First-principles data

Compound & Space group & Case & Method & Remark & Result \\
\hline
α-phase Ga$_2$O$_3$ (space group R-3c) with 3.12% of the Ga atoms replaced by Sn (1.3×10²¹ cm⁻³) & - & periodic array of neutral dopants, at the undoped r2SCAN lattice, no spin-orbit coupling & HSE06 on r2SCAN geometries & not checked against measurements & number of delocalised electrons contributed per dopant 1; calculated forbidden energy gap of the dopant-free host 4.616 eV \\
silicon-doped GaSb (F-43m) with a dopant concentration of 5.5×10²⁰ atoms/cm³ (3.12% of the antimony replaced) & - & periodic array of neutral dopants, at the undoped r2SCAN+rVV10 lattice, no spin-orbit coupling & TASK on r2SCAN geometries & not checked against measurements & energy of the VBM above the Fermi level for the undoped host at the same hole concentration, assuming rigid bands 0.272 eV; Fermi-level DOS of the undoped crystal in the rigid-band approximation (RBA) at the same hole density p 3.2e+21 per eV per cm³ \\
orthorhombic HfO$_2$ (hafnia) & Pca2$_1$ & $\mathrm{C_{O}}$–$\mathrm{Ti_{Hf}}$ complex, charge -1, spin 1/2, on the O site with 3 Hf at a mean 2.10 Å, about C1 symmetry, nucleus: O with 3 Hf at 2.04 to 2.13 Å, 2.92 Å from the atom with the most spin & DD-PBE0 on HSE06 geometries & this charge is never the stable one; the electron may be partly the host's own & ¹⁷O Fermi contact term -8.11 MHz; uniaxial hyperfine constant b of the oxygen-17 nucleus (A∥ = a + 2b) -2.53 MHz; ¹⁷O quadrupolar coupling constant C$_Q$ 1.80 MHz; integrated spin magnetization in the atom's Voronoi volume 0.016 electrons \\
a-C:H with a hydrogen content of 36 at.% (simulation cell C$_{96}$H$_{54}$) & - & reaction C-C + HBr → C-Br + H-C of one molecule with one C-C bond, at one 1.58 Å bond picked for a low transition state, with the attacked C bonded to 1 H and 2 C, and the leaving C to 4 C at angles of 91°, 113° and 133° to the bond & transition-state theory on r2SCAN+rVV10 & not checked against measurements; the glass is a bond-switching model; may be several orders of magnitude too high; the highest of 2 saddles; no tunnelling or back reaction & base-10 logarithm of the unimolecular rate constant in s⁻¹ for reaction of the pre-reactive complex at 25 °C 0.7; log₁₀ k$_{eff}$ (effective rate per bond in s⁻¹, equilibrium with 1 bar gas, 25 °C) 0.7 \\
the aqueous cleavage of the Si-Si bond of SiH2(OH)-SiH3 (a cluster model of silicon) by HF with H3O⁺ & - & 3 further explicit waters, etchant at 1 mol/L, its parts already together, associative path & ωB97M-V/C-PCM//B3LYP-D4 & this method missed its lab check; the change with temperature is unreliable & log₁₀(k$_{TST}$/s⁻¹) per bond (80 °C, [preassociated etchant] = 1 M) -6.5 \\
a-InZnO (In:Zn = 1:5) & - & O atom (bonded to 4 Zn; 2.98 Å from the defect) (the higher in coupling of 2 such) at interstitial H (charge -1; as a hydroxyl; nearest metals Zn at 2.3 Å, Zn at 2.5 Å, Zn at 2.5 Å, Zn at 2.5 Å and In at 2.8 Å) & LAK on r2SCAN geometries & such values missed their lab check; a learned potential made the glass; it may ionize in a larger cell; metals trap two of the electrons, and in HSE06 such forms are almost never as stable as charge +1; includes a lasting rearrangement of the glass & C_Q(¹⁷O) 1.93 MHz \\
free-standing Al$_2$O$_3$(001) (θ parent phase, C2/m, thickness of 6 cation layers) & - & indexed on a 11.8 × 2.9 × 5.6 Å cell, bare & one-shot HSE06 on r2SCAN+rVV10 orbitals and geometries & not checked against measurements; the k-mesh can miss a band edge & E$_{vac}$ − E$_{VBM}$ averaged over both surfaces 9.51 eV; E$_{ea}$ averaged over the two sides 4.54 eV; calculated bandgap (counting any surface states) 4.97 eV \\
amorphous Si$_3$N$_4$ with areal densities of 4.3 × 10¹⁴ NH$_2$/cm² and 4.3 × 10¹⁴ NH/cm² & - & F atom (in a molecule with no bond to the surface; bonded to C; one of 6 alike) of intact adsorbed hexafluoroacetylacetone (enol), coverage 0.86 per nm² & r2SCAN ΔSCF on r2SCAN+rVV10 geometries & not checked against measurements; one small patch, and a learned potential made the glass; the surface is metastable, as it has a lower form; at best metastable, as a reacted form is lower; less sure, as electrons probably drifted into a level that the hole pulls down & core-level F 1s binding-energy shift relative to F bonded to C in gaseous Hhfac, a mean over 6 such atoms -1.60 eV; final-state (screening) part of the F 1s shift (relative to F bonded to C in gaseous Hhfac, a mean over 6 such atoms) -1.11 eV \\
amorphous In-Ga-Zn oxide (In:Ga:Zn = 1:4:1) & - & In atom (bonded to 5 O; 2.68 Å from the defect) at interstitial H (charge +1; as a hydroxyl; nearest metals Zn at 2.4 Å, In at 2.7 Å, In at 2.8 Å, Zn at 2.9 Å and Ga at 3.2 Å) & LAK on r2SCAN geometries & such values missed their lab check, which had only other elements; a learned potential made the glass & ¹¹⁵In NMR quadrupolar coupling parameter C_Q 276 MHz \\
amorphous multicomponent oxide with In, Ga and Zn cations in a mole ratio of 3:2:1 & - & O atom (bonded to 3 In and 1 Ga at 1.86 to 2.54 Å), defect-free, quenched sample 8 & r2SCAN with semicore states & such values missed their lab check; a learned potential made the glass & C_Q(¹⁷O) -2.97 MHz \\
2H-MoTe2 (P63/mmc) with Tc on 4.17% of the Mo sites (5.4×10²⁰ cm⁻³) & - & bulk layered crystal, periodic array of neutral dopants, at the undoped r2SCAN+rVV10 lattice, site symmetry mm2, no spin-orbit coupling & r2SCAN on r2SCAN+rVV10 geometries & not checked against measurements; another form is close in energy, and other methods may prefer it; one dopant per cell can't show mixed charge states & number of free carriers each dopant contributes to the host bands 0.00 \\
otherwise adsorbate-free InP(110) surface & - & reaction SiH3* → SiH2* + H* (decomposition of an adsorbed fragment; the group's H moves to a surface P atom that is three or more bonds from its site, and its Si atom bonds to a surface In atom that is two bonds from its site) at two bonded surface atoms (In-SiH3 and P-H), 1.47 nm² cell & transition-state theory on HSE06-D3(BJ)//r2SCAN+rVV10 & r2SCAN+rVV10 missed its lab check on barriers & log10 of k in 1/s for the activated step at a temperature of 400 °C 1.6; log10 of k in 1/s for the activated step at a temperature of 550 °C 3.6; log10 of k in 1/s for the activated step at a temperature of 700 °C 4.9 \\